WTa₂Ge₂ [P4/mbm], biaxially strained by +3% in the (001) plane / r²SCAN / out-of-plane strain normal to (001): -3.164 %
Ni3In2Bi [P6/mmm] / OFR2 / mean atomic volume: 17.4 Å³/atom
BaSP₂O₈ [C2/m] / MS0 (remark: doubtful) / mh* (harmonic average over directions): 2.488 m0
ZnSr₃O₄ [Amm2] / PBEsol / median energy of optical transitions: 7.122 eV